LiGaS2 (No. 160) was studied in DFT (PBE), where its c13 equals 16.78 GPa, its c33 equals 54.81 GPa and its c44 equals 13.08 GPa. a (1 0 0)-oriented TaVP2 surface (No. 44) (6.4 Å thin film) was studied in DFT (PBEsol), where its DOS within ~0.2 eV of EF equals 0.806 states/eV per atom. Within PBE+D3(BJ), the (110) surface of Ba3Sr (Fm-3m) (6.8 Å film) (remark: doubtful: it includes the strain energy of another functional's geometry) is found to have a γ_surf of 0.40 J/m^2. quartz (SiO2) (No. 154) was studied in DFT (r2SCAN), where its calculated electronic band gap equals 6.55 eV. As measured, SiO2 (P3221) has a band gap of 8.9 eV (α-quartz). A neutral Al antisite on the Ga site (Al(Ga)) (site 1 of 2) in GaAlAs2 (No. 8) (32 atoms per supercell, pure elements as reference) was studied in DFT (r2SCAN), where its energy of formation equals -0.37 eV. a (1 1 0)-oriented TiMnZnPb surface (No. 25) (9.4 Å thin film) was studied in DFT (PBEsol) (remark: doubtful), where its DOS within ~0.2 eV of EF equals 0.789 states/eV per atom, its spin polarization P close to the Fermi level equals -21.42 % and its highest spin moment of any atom equals 3.161 Bohr magnetons. Ni2Cu2Al3 (No. 12) was studied in DFT (PBE), where its formation energy equals -0.34 eV per atom. Within DFT (r2SCAN), a neutral vacant Ni site (Va(Ni)) in NiCu2 (No. 71) (supercell of 27 atoms) (remark: doubtful) is found to have a DOS within ~0.4 eV of EF of 0.705 states/eV per atom. InGa2Al4PAs6 (No. 8) was studied in MACE-MPA-0 (machine-learned potential), where its G_Hill equals 32.68 GPa, its modulus of elasticity (Hill average) equals 85.44 GPa, its largest normal-mode wavenumber at the simulation cell's Brillouin-zone center equals 393.9 1/cm and its excess enthalpy over a mechanical mixture of Cm Ga3Al4PAs6 and Cm In3Al4PAs6 equals 5.264 meV/atom. a (0 0 1)-oriented LaNiBN surface (No. 129) (22.4 Å thin film) was studied in DFT (PBE), where its γ_surf equals 0.82 J/m^2. A two-dimensional crystal of InGaSeTe (No. 8) (thickness of 3 layers) was studied in PBE+D3(BJ), where its calculated direct gap Eg,dir equals 0.731 eV. Within DFT (r2SCAN), a Bi-for-Ti substitution (Bi(Ti)) (site 1 of 2) in WTi3O8 (No. 65) (1 of 6 replaced) is found to have a DOS within ~0.4 eV of EF of 0.239 states/eV per atom, a spin polarization P close to the Fermi level of 61.18 %, a net μ_spin per cell of 2.974 Bohr magnetons and a highest spin moment of any atom of 0.401 Bohr magnetons.